Computed values

Compound & Symmetry & System & Functional & Remark & Result & experiment \\
\hline
Co$_4$Pd$_5$ & I4/mmm, no. 139 & - & DFT (r2SCAN) & - & density of states within about 0.2 eV of the Fermi level 0.675 states/eV per atom; spin polarisation near the Fermi level -64.09 %; largest spin moment on one atom 2.173 μB & - \\
RhNiHg$_2$ & P4/mmm, no. 123 & - & DFT (LDA) & - & density of states within about 0.2 eV of the Fermi level 0.308 states/eV per atom; mean Fermi velocity 5.884 10⁵ m/s & - \\
BaNi$_2$Si & Pmmn, no. 59 & - & HSE12 & - & density of states within about 0.2 eV of the Fermi level 0.263 states/eV per atom & - \\
Ti$_3$In$_2$ & R$\bar{3}$m, no. 166 & - & SCAN+rVV10 & - & density of states within about 0.2 eV of the Fermi level 0.658 states/eV per atom; spin polarisation near the Fermi level -6.83 %; largest spin moment on one atom 0.985 μB & - \\
NbW$_3$ & P4/mmm, no. 123 & - & hybrid DFT (HSE06) & - & density of states within about 0.2 eV of the Fermi level 0.282 states/eV per atom; mean Fermi velocity 9.398 10⁵ m/s & - \\
HfMoS$_3$Te & P3m1, no. 156 & 4 GPa & rev-vdW-DF2 & - & density of states within about 0.2 eV of the Fermi level 0.684 states/eV per atom & - \\
CaMg$_2$Cd$_2$ & I4/mmm, no. 139 & - & DFT (LDA) & - & density of states within about 0.2 eV of the Fermi level 0.549 states/eV per atom & - \\
hexagonal FeTe & P63/mmc & - & DFT (r2SCAN) & - & density of states within about 0.2 eV of the Fermi level 0.877 states/eV per atom; mean Fermi velocity 3.274 10⁵ m/s; spin polarisation near the Fermi level -41.70 %; largest spin moment on one atom 2.835 μB & FeTe (P4/nmm): ordered moment 2 μB (for Fe) \\
Hf$_4$AuZn & Cmmm, no. 65 & - & HISS & - & density of states within about 0.2 eV of the Fermi level 0.415 states/eV per atom & - \\
VPt4 & I4/m & - & DFT (r2SCAN) & - & density of states within about 0.2 eV of the Fermi level 1.155 states/eV per atom & - \\
CaCuO$_2$ & P4/mmm, no. 123 & (110)-plane biaxial strain: +1.6%, cell clamped out of plane & hybrid DFT (HSE06) & - & density of states within about 0.2 eV of the Fermi level 0.141 states/eV per atom & - \\
RuMo$_3$CN & Imm2, no. 44 & - & vdW-DF-cx & - & density of states within about 0.2 eV of the Fermi level 0.519 states/eV per atom & - \\
AsP & P$\bar{3}$m1, no. 164 & 6 GPa & DFT (LDA) & - & density of states within about 0.2 eV of the Fermi level 0.186 states/eV per atom; mean Fermi velocity 8.999 10⁵ m/s & - \\
RhCuGa$_2$ & I$\bar{4}$m2, no. 119 & lattice parameters set to CoCuGa$_2$ values & DFT (r2SCAN) & - & density of states within about 0.2 eV of the Fermi level 0.215 states/eV per atom; mean Fermi velocity 8.718 10⁵ m/s & - \\
PdSiGe & Pmn21 & - & DFT (r2SCAN) & - & density of states within about 0.2 eV of the Fermi level 0.324 states/eV per atom & - \\
Ti2Rh6B & Fm-3m & - & DFT (LDA) & - & density of states within about 0.2 eV of the Fermi level 0.553 states/eV per atom & - \\
ZrNb$_2$Si$_2$C$_5$ & P3m1, no. 156 & - & hybrid DFT (HSE06) & - & density of states within about 0.2 eV of the Fermi level 0.275 states/eV per atom & - \\
Nb$_2$Mo$_2$CN$_2$ & Imm2, no. 44 & - & DFT (r2SCAN) & - & density of states within about 0.2 eV of the Fermi level 0.424 states/eV per atom & - \\
AgGe & Cmcm, no. 63 & - & hybrid DFT (HSE06) & - & density of states within about 0.2 eV of the Fermi level 0.343 states/eV per atom & - \\
Sr$_3$GaO & Pm$\bar{3}$m, no. 221 & - & optB88-vdW & - & density of states within about 0.2 eV of the Fermi level 1.020 states/eV per atom & - \\
VSe & P6$_3$/mmc, no. 194 & -1% strain applied along the [0001] axis & r2SCAN-L & not the ground state & density of states within about 0.2 eV of the Fermi level 0.351 states/eV per atom; mean Fermi velocity 3.338 10⁵ m/s; spin polarisation near the Fermi level -1.61 %; largest spin moment on one atom 2.482 μB & - \\
RhNiP & F-43m & on the lattice of CuNiP & rSCAN & - & density of states within about 0.2 eV of the Fermi level 0.492 states/eV per atom; mean Fermi velocity 4.754 10⁵ m/s; largest spin moment on one atom 0.000 μB & - \\
Sc4In2O & I4/mmm & - & DFT (r2SCAN) & - & density of states within about 0.2 eV of the Fermi level 0.470 states/eV per atom & - \\
ZrNiCu & I4mm, no. 107 & - & AM05+SOC & - & density of states within about 0.2 eV of the Fermi level 0.472 states/eV per atom & - \\
Ag2ScSn & P4/mmm & - & SOGGA & - & density of states within about 0.2 eV of the Fermi level 0.584 states/eV per atom; mean Fermi velocity 5.186 10⁵ m/s; shear modulus (Hill average) 38.62 GPa; Young's modulus (Hill average) 102.3 GPa; elastic constant C11 134.7 GPa; elastic constant C12 85.93 GPa & - \\
Li2Ga & Cmcm & -1% uniaxial strain along [010] & r2SCAN+SOC & - & density of states within about 0.2 eV of the Fermi level 0.212 states/eV per atom; energy relative to the unstrained cell 0.269 meV/atom; uniaxial stress, positive in tension -0.562 GPa & - \\
ScAlSi & I4$_1$md, no. 109 & - & DFT (LDA) & - & density of states within about 0.2 eV of the Fermi level 0.212 states/eV per atom & - \\
IrNiSn$_4$ & P4/mmm, no. 123 & - & HISS & - & density of states within about 0.2 eV of the Fermi level 0.234 states/eV per atom & - \\
Mo2AsP & Pmc21 & - & hybrid DFT (HSE06) & - & density of states within about 0.2 eV of the Fermi level 0.330 states/eV per atom & - \\
CrB2 & R-3m & - & r2SCAN-L & - & density of states within about 0.2 eV of the Fermi level 0.408 states/eV per atom & - \\
Cu$_3$Ni & R$\bar{3}$m, no. 166 & - & TM & - & density of states within about 0.2 eV of the Fermi level 0.509 states/eV per atom; mean Fermi velocity 5.488 10⁵ m/s & - \\
PtNi$_3$Se$_6$ & R3, no. 146 & - & DFT-PBEsol & - & density of states within about 0.2 eV of the Fermi level 0.534 states/eV per atom; shear modulus (Hill average) 35.80 GPa; Young's modulus (Hill average) 97.33 GPa; elastic constant C11 178.8 GPa; elastic constant C12 90.57 GPa; elastic constant C13 97.38 GPa & - \\